Task: estimate the LAK on r2SCAN geometries result for an O atom (bonded to 1 Ga and 2 Zn; 3.00 Å from the defect) at an O vacancy holding two H (charge +2; as one H on metal and a hydroxyl; the missing O was bonded to 3 Ga; nearest metals Ga at 1.6 Å, Ga at 2.0 Å, Ga at 2.3 Å, Zn at 3.1 Å and Ga at 3.2 Å) in amorphous GaZnO_x (Ga/Zn = 2/1) (remark: such values missed their lab check; a learned potential made the glass).
Answer: ¹⁷O C_Q 5.12 MHz

Task: estimate the r2SCAN molecular dynamics result for a primary knock-on oxygen atom in HfO<sub>2</sub> (baddeleyite-type monoclinic phase with a < b < c and β = 99°, 192-atom cell, T = 0 K, primary knock-on atom bonded to 4 Hf, launched ~3° off [010] and 48° from head-on with a bonded neighbour, aimed to miss the O atom 2.7 Å ahead by 0.4 Å) (remark: this method missed its lab check in oxides; may be off, as a trajectory didn't conserve energy well).
Answer: minimum recoil energy to leave any persistent lattice defect 23.7 eV and minimum recoil energy to create a vacancy–interstitial pair of either the recoiling atom or another atom 23.7 eV

Q: What does r2SCAN ΔSCF on r2SCAN+rVV10 geometries give for an O atom (in CH3O3S; bonded to S; accepting 2 H bonds from O; one of 2 alike) of the adsorbed product of the step OH* + MeSO3H → O3SMe* + H2O on hydroxyl-covered (0001) face of alpha-Al<sub>2</sub>O<sub>3</sub> bearing 15.3 bridged OH groups per square nanometre (areal coverage of 0.73 per square nanometer) (remark: its lab check passed, but had no case like this; the product may have lower forms)?
A: The E<sub>B</sub>(O 1s) (adsorbate-free surface E<sub>vac</sub> = 0, calibrated to one experimental line) is 536.26 eV, the ΔBE(O 1s) vs. the substrate peak is 2.02 eV, the ΔBE_initial(O 1s) vs. substrate peak is 1.46 eV and the screening component of the substrate-referenced oxygen 1s binding-energy shift is 0.56 eV.

Task: estimate the r2SCAN + Boltzmann transport with a constant mean free path result for SrGe2 (P-3m1) (r2SCAN structure) (remark: this method missed its lab check; the mean Hall coefficient's sign depends on the scattering that is assumed; the bands' parts of the mean Hall coefficient nearly cancel, so unequal scattering could change even its sign; so anisotropic that a polycrystal's value can lie far from the mean).
Answer: weak-field ordinary Hall coefficient at 295 K with the magnetic field along the a axis -6.82 ×10⁻¹⁰ m³/C, ordinary Hall coefficient R<sub>0</sub> in the low-field limit (T = 295 K, H ∥ c, negative for electrons) -19.8 ×10⁻¹⁰ m³/C and directional mean of the ordinary Hall coefficient for ω<sub>cτ</sub> ≪ 1 at 295 K (R<sub>H</sub> < 0 for electrons) -11.2 ×10⁻¹⁰ m³/C

Task: estimate the PBEsol ΔSCF on r2SCAN+rVV10 geometries result for a Cl atom (bonded to Ta of the surface) of reacted HCl (split into Cl (on Ta) and H (on Ta)) on clean, distorted cubic TaN(100) surface (areal coverage of 0.65 per square nanometer) (remark: not checked against measurements; the thin slab distorts; the surface is metastable, as it has a lower form; the slab is probably too thin, so it may be 0.4 eV off; other products may be lower).
Answer: Cl 2p3/2 BE shift (after adding the work function of the surface without adsorbates, reference: Cl attached to H in HCl vapor) -5.52 eV

Task: estimate the rev-vdW-DF2//r2SCAN+rVV10 result for the reaction HfCp(NMe2)3 → C11H22HfN3* + H* (by C-H scission; HfCp(NMe2)3 = (cyclopentadienyl)tris(dimethylamido)hafnium) at a full inhibitor layer of pivalic acid (bound by tBuCOOH → C5H9O2* + ½ H2; 3.8 per nm²) on bare Ru(0001) surface (A = 1.57 nm² per cell) (remark: not checked against measurements).
Answer: ΔE‡ relative to the separated reactants 1.73 eV, E<sub>a</sub> from the adsorbed state 2.28 eV and shift of the transition-state energy by the inhibitor, inhibited less uninhibited surface, each at its best site 4.06 eV

Q: What does LAK on r2SCAN geometries give for an In atom (bonded to 5 O; 3.79 Å from the defect) at an O vacancy (charge +2; the missing O was bonded to 3 In and 1 Zn; nearest metals Zn at 1.9 Å, In at 1.9 Å, In at 2.6 Å, In at 2.9 Å and In at 3.0 Å) in amorphous In-Ga-Zn oxide (In:Ga:Zn = 3:1:2) (remark: such values missed their lab check, which had only other elements; a learned potential made the glass)?
A: The ¹¹⁵In quadrupolar coupling constant C_Q is -311 MHz.

Task: estimate the PBE0-D3(BJ)//ωB97X-D3(BJ) result for the gas-phase dissociation SiF4(PMe3) → SiF3(PMe3) + F (remark: not checked against measurements).
Answer: energy required to break the bond at T = 0 K 6.29 eV

Q: What does HSE06 on r2SCAN geometries give for an O atom (bonded to 4 In; 3.97 Å from the defect) at interstitial H (charge -1; as H on metal; nearest metals In at 1.9 Å, In at 2.0 Å, Ga at 2.8 Å, In at 3.0 Å and In at 3.1 Å) in amorphous InGaZnO_x (In/Ga/Zn molar ratio 4/1/1) (remark: such values missed their lab check; a learned potential made the glass; usually not the lowest form at this charge)?
A: The ¹⁷O C_Q is -1.80 MHz.

Q: What does r2SCAN on HSE06 geometries give for Si on the C site neighboring the C vacancy in 4H-SiC (4H polytype, charge -1, spin 1/2, on the quasi-cubic site of C and the quasi-cubic site of C, about C1 symmetry, nucleus: C with 4 Si at 1.86 to 1.90 Å, 4.79 Å from the atom with the most spin) (remark: in a test radical the isotropic part was over 25% off the all-electron value)?
A: The carbon-13 contact hyperfine coupling is 14.3 MHz and the axial component b of the carbon-13 hyperfine tensor (A∥ = a + 2b) is 2.01 MHz.

Task: estimate the PBE0-D3(BJ)//ωB97X-D3(BJ) result for the gas-phase dissociation Mo(NtBu)2(NMe2)2 → Mo(NtBu)(NMe2)2 + NtBu (remark: not checked against measurements; a ground state's spin is unsure).
Answer: energy required to break the bond at T = 0 K 4.89 eV

Task: estimate the r2SCAN + dilute-defect thermodynamics with r2SCAN vibrations result for Zr_Al antisite paired with an Al interstitial in Al<sub>3</sub>Zr (I4/mmm) (most stable of the geometries considered, tetragonal D0_23 (tI16) lattice) (remark: not checked against measurements).
Answer: log10 c<sub>eq</sub> (per lattice site) at 400 °C, stoichiometric composition -25.8, log10 of the equilibrium defect concentration per lattice site at 400 °C with 0.2 at.% excess Al -34.4 and log10 of the equilibrium defect concentration per lattice site at 400 °C with 0.2 at.% excess Zr -18.8

Q: What does rev-vdW-DF2 give for MoCp2 adsorbed on Mo(321)?
A: The q<sub>ads</sub> (Bader) is -1.61 e, the work function change upon adsorption at one adsorbate per 1.67 nm² is -0.65 eV and the ω<sub>max</sub> of the adsorbate (harmonic) is 3177 1/cm.

Q: What does HSE06 on r2SCAN geometries give for a Ga atom (bonded to 4 O; 3.06 Å from the defect) at interstitial H (charge -1; as a hydroxyl; nearest metals Zn at 2.5 Å, Ga at 2.7 Å, Ga at 2.8 Å, Zn at 2.8 Å and In at 2.9 Å) in amorphous InGaZnO<sub>4</sub> generated with a cooling rate of 3 K/ps (remark: such values missed their lab check; a learned potential made the glass; metals trap two of the electrons, and in HSE06 such forms are almost never as stable as charge +1; the sign means little, as η is near 1)?
A: The gallium-71 quadrupolar coupling C_Q is -15.8 MHz.

Task: estimate the ωB97M-V//ωB97X-D3(BJ) result for gaseous AlH(NCO) (name: hydrido(isocyanato)aluminium).
Answer: Al 3p character of the excess-electron orbital in the relaxed anion 43 %, Al 3s character of the excess-electron orbital in the relaxed anion 35 %, H 1s character of the excess-electron orbital in the relaxed anion 13 % and RMS radius of the excess-electron orbital in the relaxed anion 2.0 Å

Task: estimate the ωB97M-V//ωB97X-D3(BJ) result for the gas-phase dissociation Mg(OH)(OMe)⁻ → Mg(OMe)⁻ + OH (remark: not checked against measurements).
Answer: D(0 K) 3.66 eV